Computed values

Task: estimate the DFT (PBEsol) result for K2LiSb (potassium lithium antimonide) (Cmcm, #63).
Answer: CBM effective mass 0.16 m_e